{"compound": "Te-substituted Pca2₁ ZrO2, 6.25% of cation sites", "system": "σ = 0, Zr30Te2O64 SQS (one configuration), monodomain, direction 1 = longest axis, direction 3 = +P defined from the fluorite structure", "method": "LDA", "remark": "not checked against measurements", "piezoelectric coefficient d33 [pm/V]": -2.4, "piezoelectric coefficient d31 [pm/V]": -1.4, "piezoelectric coefficient d32 [pm/V]": -2.4, "piezoelectric coefficient d15 [pm/V]": -2.3, "piezoelectric coefficient d24 [pm/V]": 8.3, "clamped-film piezoelectric coefficient d33,f along c [pm/V]": -3.82}